formula; symmetry; theory; atomic volume [Å3/atom]
Rh2FeAl; Fm-3m; r2SCAN; 13.3